First-principles data

According to RPBE//rev-vdW-DF2, C₂H₅ coadsorbed with EtCp on Rh(111) (EtCp preadsorbed at 1.9 nm⁻²) (surface cell area 1.57 nm²) (remark: the same calculation in rev-vdW-DF2 missed its lab check on clean surfaces; the clean surface's cell may differ in width) has a ΔE_ads relative to the clean surface (positive = weaker adsorption) of -0.11 eV. According to optB88-vdW//rev-vdW-DF2, atomic O adsorbed on Ru(10-15) precovered with 8.9 O per nm² (1.69 nm² cell) (remark: the same calculation in rev-vdW-DF2 missed its lab check on clean surfaces; the layer rearranges into a lower form than its reference; the search may have missed a lower arrangement of the layer; the clean surface's cell may differ in width) has a ΔE_ads relative to the clean surface (positive = weaker adsorption) of 1.09 eV. According to RPBE//rev-vdW-DF2, SiHCl3 adsorbed on Ni/Si-terminated NiSi(111) precovered with 1.9 (EtCp) per nm² (1.54 nm² cell) (remark: the same calculation in rev-vdW-DF2 missed its lab check on clean surfaces; the clean surface's cell may differ in width) has a ΔE_ads relative to the clean surface (positive = weaker adsorption) of 0.11 eV. At the r2SCAN+rVV10//rev-vdW-DF2 level, SiH₃SiH₂ on NbSi₂(101̄2) with Si termination and an Cl precoverage of 9.1 per nm² (surface cell area 1.53 nm²) (remark: the same calculation in rev-vdW-DF2 missed its lab check on clean surfaces; the surface itself rearranges; the layer rearranges into a higher form than its reference, and a lower one may exist; an adsorbed state may be short-lived; the layer has a lower arrangement that the search missed; the search may have missed a lower arrangement of the layer; may include a further rebuilding of the surface; the clean surface was searched harder than the layer) shows a ΔE_ads relative to the clean surface (positive = weaker adsorption) of 1.74 eV.